| Formula | Space group | System | Method | Remark | Result |
|---|---|---|---|---|---|
| orthorhombic K₂Sr₈Si₃S₅ | Fmm2 | at 0.5 GPa | PBE+SOC | doubtful: the average over energy may be far from the value at the Fermi level itself, and can even change the other way | average DOS within approximately ±0.4 eV of the Fermi level 0.470 states/eV per atom |
| Cu3In5Sn3Sb | Amm2 | - | GGA-PBEsol | - | average DOS within approximately ±0.4 eV of the Fermi level 0.400 states/eV per atom |
| Zr3Nb2O10 | C2/m | - | LDA | doubtful | average DOS within approximately ±0.4 eV of the Fermi level 0.481 states/eV per atom |
| monoclinic PdNi₇Si₈ | Pm | +1% biaxial strain in the (010) plane, other dimensions held | GGA-PBE | - | average DOS within approximately ±0.4 eV of the Fermi level 0.312 states/eV per atom; strain energy Es 2.434 meV per atom; average of the two in-plane principal stresses (tension taken as positive) 3.153 GPa |